Simulation summary

We ran HSE06 on Ti2SnO5 [Pmmn] and found that its computed electronic band gap is 2.96 eV.